{"formula": "FeMnP₂", "sg": "Cc, No. 9", "xc": "DFT-r2SCAN", "magnetization M [μB per atom]": 0.5}
{"formula": "Mg3Cd2Zn3Se8", "sg": "Cmm2", "xc": "GLLB-SC", "directional harmonic mean hole mass ⟨1/m_h*⟩⁻¹ [mₑ]": 0.424}
{"formula": "C₂SiSn", "sg": "P3m1, No. 156", "xc": "DFT-PBE", "theoretical band gap [eV]": 1.7}
{"formula": "A-type yttrium oxide", "sg": "P-3m1, No. 164", "xc": "DFT-PBE", "incompressibility [GPa]": 139, "experimental value": "Y2O3 (cubic, Ia-3): bulk modulus = 150 GPa"}